Simulation summary

formula & space group & case & method & remark & result \\
\hline
3C-SiC (space group F-43m) doped with 1.8×10²¹ cm⁻³ Te occupying 3.7% of the Si sites & - & periodic array of neutral dopants, at the undoped r2SCAN lattice, site symmetry -43m, no spin-orbit coupling & HSE06 on r²SCAN geometries & not checked against measurements & calculated host bandgap before doping 2.224 eV \\
gaseous Rh(CO)(NO) & - & name: carbonyl(nitrosyl)rhodium & ωB97X-D3(BJ) & - & Hirshfeld partial charge on rhodium 0.20 e; net Hirshfeld charge on coordinated CO -0.09 e; Hirshfeld charge on the nitrosyl ligand -0.11 e \\
aqueous conversion of [Ga(HO2)3(H2O)2] (trigonal bipyramidal, singlet, ligand bound by 3 O, protonated at O ×3) to [Ga(HO2)2(H2O2)(OH)(H2O)] (trigonal bipyramidal, singlet, ligand bound by 2 O and 1 OH, protonated at O ×3 and coordinated O) & - & balanced by liquid water; ligand, in any protonation state: peroxide & r²SCAN-D4/SMD//B3LYP-D4 with no outer waters & not checked against measurements & ΔG⦵ at 25 °C 4.9 kJ/mol \\
1.5×10²¹ cm⁻³ As-doped Si$_{3}$Ge (P-4m2 host, Si-site dopant fraction 4.17%) & - & ordered alloy, periodic array of neutral dopants, site beside 2 Si and 2 Ge, at the undoped r2SCAN lattice, site symmetry mm2, no spin-orbit coupling & LAK on r²SCAN geometries & not checked against measurements; another form is close in energy, and other methods may prefer it & number of free electrons donated by each dopant atom 1 \\
Si(CH$_{3}$)$_{4}$ + SiH$_{2}$ → CH$_{3}$SiH$_{2}$Si(CH$_{3}$)$_{2}$CH$_{3}$ (insertion, gas phase) & - & - & transition-state theory with Eckart tunneling on PW6B95-D3(BJ)//ωB97X-D3(BJ) & the same calculation in ωB97M-V missed its lab check on rates; may be far slower at low pressure & common logarithm of the high-pressure limiting rate coefficient in cm³ molecule⁻¹ s⁻¹ at 100 °C -18.0; common logarithm of the high-pressure limiting rate coefficient in cm³ molecule⁻¹ s⁻¹ at 200 °C -17.1; common logarithm of the high-pressure limiting rate coefficient in cm³ molecule⁻¹ s⁻¹ at 300 °C -16.5; common logarithm of the high-pressure limiting rate coefficient in cm³ molecule⁻¹ s⁻¹ at 400 °C -16.0 \\
gas-phase electron-impact dissociative ionization IrOF + e⁻ → F⁺ + IrO + 2e⁻ & - & - & B2GP-PLYP-D3(BJ)//ωB97X-D3(BJ) & not checked against measurements; a ground state's spin is unsure & thermodynamic energy threshold E$_{thr}$ at 0 K 22.72 eV \\
gas-phase silylation MoCp(CO)2(NO) + SiH4 → Mo(SiH3)(CO)2(NO) + CpH & - & - & PBE0-D3(BJ)//ωB97X-D3(BJ) & not checked against measurements; the saddle lies below the separated products & enthalpy of the singlet transition state relative to the separated reactants at 298 K 217.4 kJ/mol \\
amorphous Si$_{3}$N$_{4}$ with surface densities of 4.3 NH$_{2}$ and 4.3 NH per nm² & - & reaction N-H* + Hf(NMe2)4 → N-Hf(NMe2)3* + HNMe2 (Hf(NMe2)4 = tetrakis(dimethylamido)hafnium) at a full inhibitor layer of butylamine (bound by BuNH2 → C4H11N*; 1.7 per nm²), less one molecule per cell,, 1.16 nm² cell, gas at 10 Pa & transition-state theory on optB88-vdW//r²SCAN+rVV10 & not checked against measurements; its edge-sharing tetrahedra may be unusually reactive; one patch of a glass that a learned potential made; the slab has a lower form; with estimated vibrations & lg(r$_{net}$ / s⁻¹) per site, competing pathways excluded, T = 150 °C 4.1; lg(r$_{net}$ / s⁻¹) per site, competing pathways excluded, T = 250 °C 4.0; lg(r$_{net}$ / s⁻¹) per site, competing pathways excluded, T = 350 °C 3.1 \\
rutile SnO$_{2}$ & P4$_{2}$/mnm & magnesium replacing tin, charge +1, spin 3/2, about Cs symmetry, nucleus: Sn with 6 O at 2.02 to 2.08 Å, 3.61 Å from the atom with the most spin, mean of 2 alike & DD-PBE0 on HSE06 geometries & a lower, rearranged state exists; the ground state is unsure & atomic spin population (Voronoi partitioning) -0.001 electrons \\
La-substituted m-phase Hf$_{0.75}$Zr$_{0.25}$O$_{2}$ (P21/c) with a La cation fraction of 6.25% and a compensating O-vacancy fraction of 1.56% & - & stress-free, one quasi-random Hf23Zr7La2O63 cell & LDA & not checked against measurements & orientationally averaged ε$_{∞}$ 5.05 \\
the gas-phase dissociative ionization e⁻ + Nb(NtBu)F2 → NbF2⁺ + NtBu + 2 e⁻ & - & - & ωB97M-V//ωB97X-D3(BJ) & not checked against measurements & thermodynamic energy threshold E$_{thr}$ at 0 K 13.01 eV \\
6-atom Ta cluster adsorbed on Si(111) whose top Si atoms each carry one CH$_{3}$ & - & lowest form found, unreacted with the surface & rev-vdW-DF2 & the same calculation in r2SCAN+rVV10 missed its lab check; rests on an intact structure that is metastable against reacting with the surface & reaction energy for dissociation into adsorbed fragments of 4 and 2 atoms 7.08 eV; reaction energy for dissociation into adsorbed fragments of 3 and 3 atoms 7.48 eV \\